{"compound": "LuY3Cu4Mg12S20", "space_group": "Pmm2", "method": "r²SCAN", "magnetization M [Bohr magnetons per atom]": 0.00}
{"compound": "TmAuS2", "space_group": "Pnma", "method": "r²SCAN", "remark": "4f moments left out", "magnetization M [Bohr magnetons per atom]": 0.00}
{"compound": "TlBi7Ga15IrO36", "space_group": "P1", "method": "r²SCANh", "remark": "the magnetic order is undecided", "magnetization M [Bohr magnetons per atom]": 0.03}
{"compound": "GeSi", "space_group": "R-3m", "method": "r²SCAN", "magnetization M [Bohr magnetons per atom]": 0.00}
{"compound": "Zn2(NH2)F3", "space_group": "Pmn2_1", "method": "HSE06", "magnetization M [Bohr magnetons per atom]": 0.00}
{"compound": "Hf3CBi2N", "space_group": "R3m", "method": "r²SCAN", "magnetization M [Bohr magnetons per atom]": 0.00}
{"compound": "beta-magnesium sulfate", "method": "PBE0", "magnetization M [Bohr magnetons per atom]": 0.00}
{"compound": "Mg2TlSn2As5", "space_group": "C222", "method": "r²SCAN+rVV10", "magnetization M [Bohr magnetons per atom]": 0.00}
{"compound": "Bi3SbS6", "space_group": "P2_1/m", "method": "r²SCAN+D4", "magnetization M [Bohr magnetons per atom]": 0.00}
{"compound": "Bi24V2O41", "space_group": "P222", "method": "r²SCAN", "magnetization M [Bohr magnetons per atom]": 0.00}
{"compound": "Sr3CoNbO7", "space_group": "Aea2", "method": "HSE06", "magnetization M [Bohr magnetons per atom]": 0.00}
{"compound": "LaIn3", "space_group": "Pm-3m", "method": "r²SCAN", "magnetization M [Bohr magnetons per atom]": 0.00}
{"compound": "KCa2Zn2C6Cl", "space_group": "P3m1", "method": "r²SCAN+rVV10", "magnetization M [Bohr magnetons per atom]": 0.00}
{"compound": "MgPtAl2O6", "space_group": "R3", "method": "r²SCAN", "magnetization M [Bohr magnetons per atom]": 0.00}
{"compound": "ScAlTe3", "space_group": "Cmc2_1", "method": "r²SCAN", "magnetization M [Bohr magnetons per atom]": 0.00}
{"compound": "Ba24AuZr5O36", "space_group": "P-1", "method": "r²SCAN0", "remark": "the magnetic order is undecided", "magnetization M [Bohr magnetons per atom]": 0.02}
{"compound": "Ca5LaGe3", "space_group": "P3m1", "method": "PBEsol", "magnetization M [Bohr magnetons per atom]": 0.00}
{"compound": "BaTb2O4", "space_group": "Cmcm", "method": "r²SCAN", "remark": "4f moments left out", "magnetization M [Bohr magnetons per atom]": 0.00}
{"compound": "RbHf6N7", "space_group": "P3m1", "method": "r²SCAN", "magnetization M [Bohr magnetons per atom]": 0.00}
{"compound": "NdHoB2N4", "space_group": "R32", "method": "r²SCAN", "remark": "4f moments left out", "magnetization M [Bohr magnetons per atom]": 0.00}
{"compound": "In2AlO4F", "space_group": "Pnma", "method": "r²SCAN+rVV10", "magnetization M [Bohr magnetons per atom]": 0.00}
{"compound": "BaLa2Cu2N3", "space_group": "I4/mmm", "method": "r²SCAN", "magnetization M [Bohr magnetons per atom]": 0.00}
{"compound": "Tl11Nb8Se16", "space_group": "R3m", "method": "r²SCAN+rVV10", "magnetization M [Bohr magnetons per atom]": 0.00}
{"compound": "KCuTiSe2S", "space_group": "Cmcm", "method": "r²SCAN", "magnetization M [Bohr magnetons per atom]": 0.00}
{"compound": "uranyl sulfate", "space_group": "P-1", "method": "r²SCAN+rVV10", "magnetization M [Bohr magnetons per atom]": 0.00}
{"compound": "Cs2Ba2SrO4", "space_group": "P3m1", "method": "r²SCAN+rVV10", "magnetization M [Bohr magnetons per atom]": 0.00}
{"compound": "LiY4ZnSi2", "space_group": "I4/mcm", "method": "r²SCAN", "magnetization M [Bohr magnetons per atom]": 0.00}
{"compound": "Ra3Mo2O9", "space_group": "Cm", "method": "r²SCAN+U", "magnetization M [Bohr magnetons per atom]": 0.00}
{"compound": "La4Ru15SbAs45Te3", "space_group": "R3", "method": "r²SCAN", "magnetization M [Bohr magnetons per atom]": 0.00}
{"compound": "BeCo2O4", "space_group": "Pnma", "method": "r²SCAN+U", "magnetization M [Bohr magnetons per atom]": 0.00}
{"compound": "Ni6GeO8", "space_group": "Fm-3m", "method": "r²SCAN+U", "magnetization M [Bohr magnetons per atom]": 0.00}
{"compound": "CuAlSi2P4", "space_group": "P-42m", "method": "r²SCAN", "magnetization M [Bohr magnetons per atom]": 0.00}